DFT results

formula, space group, case, functional, computed electronic band gap [eV], lab value
ScIr2In, Fm-3m, -, PBEsol+SOC, 0.00, -
CuCs, Pm-3m, -, WC, 0.00, -
zinc metagermanate, Amm2, +1.6% uniaxial strain parallel to [010], DFT-HSE06, 3.36, -
Au2CuAg2Sn, R3m, -, SOGGA, 0.00, -
PtCuFe2, P4/mmm, -, PBEsol+SOC, 0.00, -
ruthenium metal, -, +1% uniaxial strain parallel to [1-100], DFT-HSE06, 0.00, "unstrained Ru (hexagonal, P63/mmc): band gap 0 eV (a metal, no gap)"
Al4RuFe, Cmmm, -, DFT (LDA), 0.00, -
carborundum, P-6m2, -, DFT-r2SCAN, 0.00, "SiC (6H, P63mc): band gap 2.86 eV (300 K)"
SrGeF, R-3m, -, DFT-HSE06, 1.12, -
RbNaSe, P4/nmm, -, DFT-PBEsol, 1.94, -
Au2RhRu, I-4m2, -, OFR2, 0.00, -
MoTi2S4Se2, P-6m2, with the lattice vectors of W2MoS4Se2, MS0, 0.00, -
Cd4RbP2As, R-3m, (0001) in-plane biaxial strain of +1.5%, DFT-HSE06, 0.46, -
NaAuCdSiS2Se2, P1, on the lattice of NaAgCdSiS2Se2, HISS, 2.53, -
InAu2Ta2, I4/mmm, with the lattice vectors of Ta2Rh2In, BEEF-vdW, 0.00, -
BeCd4S4Se, R3m, -, DFT-HSE06, 1.91, -